First-principles data

Q: What does DD-PBE0 on HSE06 geometries give for F on O's site next to N on O's site in anatase TiO2 (I41/amd) (charge +1, spin 1/2, about Cs symmetry, nucleus: O with 3 Ti at 1.81 to 2.06 Å, 2.55 Å from the atom with the most spin) (remark: this charge is never the stable one)?
A: The isotropic hyperfine parameter a for ¹⁷O is -1.20 MHz, the anisotropic part b of the ¹⁷O hyperfine interaction (A∥ = a_iso + 2b) is -1.70 MHz, the ¹⁷O quadrupolar coupling constant C_Q is 0.93 MHz and the spin density integrated over the atom's Voronoi cell is 0.012 electrons.

Q: What does r2SCAN give for an ordered alloy with Mn on 1 of 16 Cu sites in Cu (Fm-3m) (neutral Cu15Mn cell of symmetry Im-3m, in tension along [110], other stresses relaxed)?
A: The lateral strain ε_lat normal to the plane containing the load axis and [001] at 8.1% longitudinal tensile strain is 2.1 %, the lateral strain ε_lat normal to the plane containing the load axis and [001] at 8.8% longitudinal tensile strain is 2.4 % and the lateral strain ε_lat normal to the plane containing the load axis and [001] at 10% longitudinal tensile strain is 3.2 %.

Task: estimate the r2SCAN result for K migration by the vacancy mechanism in RuSi (Pm-3m) (on Ru's site, paired with a vacancy of Ru) (remark: not checked against measurements; may not be converged with the cell's size).
Answer: vacancy–solute binding energy, positive for attraction 0.61 eV

Task: estimate the optB88-vdW//rev-vdW-DF2 result for the reaction Al(acac)Cl2* → AlCl2* + acac* on Al/Cu-terminated η2-CuAl(001) (axes b < c < a) (acac: acetylacetonate) (remark: this method puts whole depositions too far uphill).
Answer: reaction energy for separately adsorbed reactants and products 0.99 eV